Simulation summary

rhombohedral CdIn4As4S (space group R3m) by PET-OMAD-S (machine-learned potential) => ΔEf -0.27 eV/atom
rhombohedral ordered In0.5Ga0.5As0.25Sb0.75 (space group R3m), neutral Ga vacancy (V_Ga) (next to 1 As and 3 Sb), 32-atom host supercell by r2SCAN => mean outward NN displacement Δr around the defect -0.182 Å, maximum displacement of a host atom from its unrelaxed position 0.258 Å
CsCl-type ruthenium aluminide, neutral Al vacancy (V_Al), 32-atom host supercell by PBEsol => mean outward NN displacement Δr around the defect -0.068 Å, maximum displacement of a host atom from its unrelaxed position 0.068 Å
tetragonal CaPd2Ge2 (space group I4/mmm), Pb atom occupying a Ge lattice site (Pb_Ge), 1/10 substitution by r2SCAN => substitution energy E_sub 0.79 eV